hafnium silicide (HfSi$_{2}$) (Cmcm, orthorhombic), Si randomly substituted for Hf, 5.9 defects per 100 lattice sites, i.e. 18% of the Hf sublattice by LDA on PBEsol geometries (remark: many defects may have changed form on relaxing) => DOS at E$_{F}$ 0.23 states/(eV atom)
gallium arsenide (GaAs) (F$\bar{4}$3m, cubic), Sc replacing Ga at the coherent twin interface with (111) twin plane, twinned by rotation, not reflection, net charge 0 by r2SCAN (VASP) (remark: not checked against measurements) => segregation energy at the site closest to the fault plane (negative = bound) -0.059 eV, E$_{seg}$ at the most stable site near the fault, negative for binding -0.064 eV, change in the fault energy per 1% of sites (of the Ga sites, estimated for a dilute random solution) -1.2 mJ/m²